First-principles data

r2SCAN+rVV10 predicts that bis(ethylbenzene)molybdenum adsorbed on a full inhibitor layer of ethanol (bound by EtOH → C2H5O* + ½ H2; 6.7 per nm²), less one molecule per cell, on bare W(110) slab (A = 1.48 nm² per cell) (remark: not checked against measurements; a better pose may have been missed; the reference layer relaxed to a lower form) has a molecular adsorption energy (negative if bound) of -0.52 eV. rev-vdW-DF2//r2SCAN+rVV10 gives (cyclopentadienyl)tris(dimethylamido)hafnium adsorbed on a full inhibitor layer of benzotriazole (bound by benzotriazole + NH2* → C6H4N3* + NH3; 3.4 per nm²) on amorphous Si<sub>3</sub>N<sub>4</sub> surface with 4.3 NH<sub>2</sub> nm⁻² and 4.3 NH nm⁻² (A = 1.16 nm² per cell) (remark: not checked against measurements; one patch of a glass that a learned potential made; the slab has a lower form) a molecular adsorption energy (negative if bound) of -0.68 eV. optB88-vdW//r2SCAN+rVV10 predicts that bis(ethylbenzene)molybdenum adsorbed on a full inhibitor layer of ethanol (bound by EtOH → C2H5O* + ½ H2; 6.7 per nm²), less one molecule per cell, on pristine TiN(100) (A = 1.78 nm² per cell) (remark: not checked against measurements) has a molecular adsorption energy (negative if bound) of -1.08 eV. rev-vdW-DF2//r2SCAN+rVV10 predicts that methoxo(methyl)bis(methylcyclopentadienyl)hafnium adsorbed on a full inhibitor layer of 3-hexyne (bound by hexyne → C6H9* + ½ H2; 3.2 per nm²), less one molecule per cell, on bare Ru(0001) slab (A = 1.57 nm² per cell) (remark: not checked against measurements) has a molecular adsorption energy (negative if bound) of -0.51 eV. r2SCAN+rVV10 predicts that tetrakis(dimethylamido)hafnium adsorbed on a full inhibitor layer of (dimethylamino)trimethylsilane (bound by SiMe3(NMe2) → SiC5H14N* + ½ H2; 2.0 per nm²), less one molecule per cell, on bare Mo(110) slab (A = 1.54 nm² per cell) (remark: not checked against measurements) has a molecular adsorption energy (negative if bound) of -2.48 eV. r2SCAN+rVV10 predicts that (dimethylamino)trimethylsilane adsorbed on chlorinated monoclinic HfO2(-111), with 2.3 terminal Cl and 6.9 bridging Cl per nm² (1.31 nm² cell) (remark: not checked against measurements; includes the strain of a crowded layer) has a molecular adsorption energy (negative if bound) of -0.51 eV. RPBE//r2SCAN+rVV10 predicts that H2 adsorbed on a full inhibitor layer of ethanethiol (bound by EtSH → C2H5S* + ½ H2; 6.1 per nm²) on bare Cu(111) slab (A = 1.48 nm² per cell) (remark: r2SCAN+rVV10 missed its lab check on layers' densities and losses) has a molecular adsorption energy (negative if bound) of 0.01 eV. ωB97M-V//r2SCAN+rVV10 predicts that tetrakis(dimethylamido)hafnium adsorbed on a full inhibitor layer of acetic acid (bound by AcOH + OH* → C2H3O2* + H2O; 5.4 per nm²) on amorphous Al<sub>2</sub>O<sub>3</sub> film surface with an areal OH density of 7.2/nm² (A = 1.11 nm² per cell) (remark: not checked against measurements; one patch of a glass that a learned potential made; the reference layer relaxed to a lower form; the slab has a lower form) has a molecular adsorption energy (negative if bound) of -1.14 eV.